Simulation summary

crystal, space group, system, functional, remark, result
ordered Hg0.25Zn0.75S, Pm, "selenium-for-sulfur substitution (site 3 of 4), 1 in 16", r²SCAN, -, substitution energy E_sub 0.23 eV
Co2Mn3Ge3, P63/mcm, -, r²SCAN, -, magnetic moment per atom 1.33 Bohr magnetons per atom
Zn5Sr, P6/mmm, "palladium-for-zinc substitution (6-fold site), 1 in 30", r²SCAN, -, substitution energy E_sub -0.79 eV
double perovskite ReCoBa2O6, -, "neutral missing oxygen atom, 40-atom cell, from the pure elements", r²SCAN, not the ground state; doubtful, formation energy E_f 4.77 eV
YSc2InN, P4/mmm, -, vdW-DF3-opt2, -, DOS within ~0.4 eV of EF 0.489 states/eV per atom
In4GeS3, I4/mmm, "neutral missing indium atom (next to 2 Ge and 4 S), 32-atom cell, from the pure elements", PET-OMAD-S (machine-learned potential), -, formation energy E_f 1.17 eV
AgP2F12, P-1, "sheet, 1 layer", vdW-DF-cx, -, work function φ 9.60 eV
GaAlAs2, P-3m1, "(11-20) surface, 7.5 Å film", GGA-PBEsol, -, computed band gap 0.00 eV
CaY2HfP4, P2/m, "neutral Hf-on-Y antisite (site 1 of 2), 32-atom cell, from the pure elements", r²SCAN+SOC, doubtful: it includes the strain energy of another functional's geometry, formation energy E_f 1.39 eV
B7N5P2, R3m, -, GGA-PBEsol, -, heat of formation -0.65 eV/atom
indium(III) telluride, R-3c, "(10-11) facet, 9.2 Å film", SevenNet-l3i5 (machine-learned potential), "doubtful: the cells may differ in a second way, such as a distortion that only some of them made, so their differences needn't come from the stated change", γ_surf -0.08 J m-2
Pt3Ni2Co2Mn, Cm, -, MGGAC, -, computed band gap 0.00 eV
In3N2P, Cc, "neutral nitrogen-on-phosphorus antisite, 36-atom cell", HISS, -, computed largest spacing between adjacent energy levels near the Fermi level 0.543 eV; computed gap between the highest occupied and lowest unoccupied levels 0.543 eV
TaGdNaKO5, P4/nmm, "(100) facet, 11.3 Å film", r²SCAN, -, electron affinity (EA) 0.80 eV
ordered Sr0.8Ca0.2O, I4/m, "sodium-for-calcium substitution, 1 in 4", TM, doubtful: it includes the strain energy of another functional's geometry, substitution energy E_sub 4.25 eV
CoTi, Pnma, "(010) facet, 8.1 Å film", GGA-PBEsol, doubtful: this method may have relaxed the cell to another structure than the given one, work function φ 4.56 eV
Pt2Mo, Immm, "(100) facet, 6.9 Å film", HSE, -, DOS within ~0.2 eV of EF 0.566 states/eV per atom
PdRhLaSi2, I-4m2, "(100) facet, 6.2 Å film", r²SCAN+SOC, -, DOS within ~0.2 eV of EF 0.638 states/eV per atom
In4RbI5, I4/m, "(110) facet, 7.7 Å film", r²SCAN, -, electron affinity (EA) 2.64 eV
SnAl3Pt4Y2, C222, -, r²SCAN, -, DOS within ~0.4 eV of EF 0.435 states/eV per atom
PtFe3, R-3m, "(0001) facet, 3.4 Å film", GGA-PBEsol, -, nearest-neighbor distance averaged over all atoms 2.327 angstrom; extent of the slab's atomic coordinates along the surface normal 2.610 angstrom; minimum atomic pair distance r_min 2.177 angstrom
InCu8, I4/mmm, "(100) facet, 7.8 Å film", HISS, -, computed band gap 0.00 eV
SnGa4Sb2S, Fmm2, -, r²SCAN, -, θD from the mean sound velocity 261.9 K
PtSnO4, I41md, -, GGA-PBEsol, -, heat of formation -1.13 eV/atom
ZnRh2Mg2, P4/mbm, -, GGA-PBEsol, -, DOS within ~0.4 eV of EF 0.559 states/eV per atom
1T-VS2, P-3m1, "C substituting for S, 1 in 18", PBEsol+DMFT, -, maximum dynamically screened moment of a d shell in the paramagnetic state 0.537 μB; highest instantaneous on-site magnetic moment of the d electrons 1.840 μB
W2NiCoP4, P-3m1, "neutral missing tungsten atom, 32-atom cell", PBEsol+DMFT, -, maximum dynamically screened moment of a d shell in the paramagnetic state 0.076 μB; highest instantaneous on-site magnetic moment of the d electrons 1.318 μB
Cs3H2F, I4/mmm, -, HSE, -, mean atomic volume 30.6 Å^3/atom
Mo4W4Nb3, -, "film, in (100) orientation,, about 14 Å thick (on the ordered crystal's own axes)", LDA, -, work function φ 4.56 eV
Pd2Hf2Te7Cl, C2/m, close pair, r²SCAN+rVV10+SOC, -, DOS within ~0.4 eV of EF 0.397 states/eV per atom
NiMoTiHf, F-43m, "(110) facet, 6.6 Å film", HSE, -, DOS within ~0.2 eV of EF 0.643 states/eV per atom
Al2CoRu2, I4/mmm, -, r²SCAN, -, magnetic moment per atom 0.63 Bohr magnetons per atom